DFT results

Calculations on the Ga2InAsSb2(11-20) surface [P3m1, trigonal] (film thickness 6.5 Å) with PBE+D3(BJ) yield an ionization energy of 4.7 eV.
Calculations on the WGeSi(010) surface [Cmcm, orthorhombic] (film thickness 12.1 Å) with MACE-MPA-0 (machine-learned potential) yield a surface energy γ of 1.7 J/m².
Calculations on the AlBN2(11-20) surface [P3m1, trigonal] (film thickness 7.1 Å) with GGA-PBEsol yield a computed min. direct gap of 2.480 eV.
With HSE, we obtain for CoNiFe14N4 [I4/mmm] a maximum site-projected spin moment of 3.150 μB.